First-principles data

La-Ir-Zn compound La₂Ir₆Zn [P3̄m1]; HSE06; theoretical electronic band gap 0.0 eV
lanthanum cobalt palladium carbide La₂CoPdC [P4/mmm], Ag replacing Pd, 1 in 6; LDA; density of states N(E) averaged over approximately E_F ± 0.4 eV 0.582 states/eV per atom
Pd-Au-In compound PdAuIn [R3̄m], (112̄0) slab, 8.8 Å film; HSE06; density of states N(E) averaged over approximately E_F ± 0.2 eV 0.266 states/eV per atom
Sc-Pt-Al compound ScPt₄Al₃ [R3̄m], (112̄0) slab, 8.6 Å film; HSE06 (remark: doubtful: it includes the strain energy of another functional's geometry); surface energy σ 1.6 J m⁻²
Mo-Co-Ga compound MoCoGa [F4̄3m], Ni replacing Co, 1 in 8; PET-OMat-S (machine-learned potential); substitution energy E_sub 0.3 eV
FrTl2Cl3 [I4/mmm], (100) surface, 9.4 Å film; mBEEF; EA 1.9 eV
TaNb7As3P5 [C2], neutral As vacancy (next to 4 Nb and 2 Ta), 32-atom cell, from the pure elements; SevenNet-l3i5 (machine-learned potential); formation enthalpy 2.7 eV
La2Cu2Ga [P4/mbm], (101) surface, 7.0 Å film; optB86b-vdW; WF 3.1 eV
Li₆PO₅Br [F4̄3m], neutral Li interstitial, 52-atom cell; r²SCAN; theoretical largest energy gap near the Fermi level 5.966 eV; theoretical occupied-unoccupied gap 0.000 eV
Nb-Ru compound NbRu₃ [I4/mmm], (100) slab, 5.8 Å film; r²SCAN; surface energy σ 3.0 J m⁻²
Mn-Pt-Ag compound MnPt₂Ag [P2/m], Cu replacing Pt, 1 in 16; r²SCAN+rVV10 (remark: doubtful: it includes the strain energy of another functional's geometry); substitution energy E_sub 0.6 eV
CuInW2O8 [P2], neutral W vacancy (site 2 of 2), 24-atom cell; LDA (remark: doubtful: the moment doesn't fit the electron count, so bands are partly filled on this k-mesh); net spin magnetisation per cell 1.871 Bohr magnetons; maximum site-projected spin moment 0.596 Bohr magnetons
Ti3Fe2Al [P4/mmm]; PET-OMat-S (machine-learned potential); second-order elastic constant C44 63.33 GPa; Poisson's ratio (Hill) 0.345; longitudinal acoustic velocity (polycrystalline average) 6.029 km s⁻¹; transverse elastic wave velocity in the polycrystal 2.931 km s⁻¹; elastic-constant Debye temperature T_D 406.6 K
Ti-Ta compound TiTa [Cmmm], (100) slab, 4.6 Å film; r²SCAN; WF 4.5 eV
barium titanium aluminum oxide Ba₃TiAl₂O₉ [P3̄m1]; r²SCAN; theoretical electronic band gap 0.0 eV
21R-SiC; HSE06; lattice parameter along the a axis 3.074 angstrom; unit-cell edge length c 52.77 angstrom [experimental value: a = 3.073, c = 52.78 Å (21R (ccchcch stacking), hexagonal axes)]
Pd-Ni-Zn compound Pd₂Ni₂Zn₃ [R3̄m], (101̄1) slab, 7.0 Å film; r²SCAN; density of states N(E) averaged over approximately E_F ± 0.2 eV 0.497 states/eV per atom
Hf3Ni4Ge2Si2 [Immm]; PET-OMat-S (machine-learned potential); bulk modulus B 162 GPa
Sr-Ca compound SrCa₇ [Fm3̄m], K replacing Sr, 1 in 4; r²SCAN-L; density of states N(E) averaged over approximately E_F ± 0.4 eV 1.177 states/eV per atom
Pd-In compound Pd₇In₃ [C2/m]; PBEsol; elastic-constant Debye temperature T_D 291.9 K
Nb-Ni-Cu-Al compound NbNiCuAl [F4̄3m], (110) slab, 6.3 Å film; HSE06; theoretical electronic band gap 0.0 eV
lanthanum iridium oxide La₄IrO₇ [C2/m], Ba replacing La (8-fold site), 1 in 12; r²SCAN+SOC (remark: doubtful: it includes the strain energy of another functional's geometry); substitution energy E_sub 3.0 eV
Sc-Ag-Zn compound ScAg₈Zn₂, (110)-oriented slab, about 8 Å thick (on the ordered crystal's own axes), with Cu for the outermost Ag; r²SCAN; WF 4.4 eV
lithium barium gallium phosphide LiBaGaP₂ [C2/m]; PET-OMAD-S+D3(BJ) (machine-learned potential); atomic volume 20 A^3/atom